Simulation summary

- Sb2Se2S (P63mc, no. 186): r²SCAN+rVV10 shear modulus 21 GPa, Young's modulus 52 GPa
- NbSeBr3 (P2/c, no. 13): r²SCAN+rVV10 shear modulus 6 GPa, Young's modulus 17 GPa
- NiPtRh2O6 (nickel platinum rhodium oxide) (R3, no. 146): r²SCAN+U shear modulus 99 GPa, Young's modulus 259 GPa
- Sb4Te5Se (R-3m, no. 166): r²SCAN+rVV10 shear modulus 20 GPa, Young's modulus 49 GPa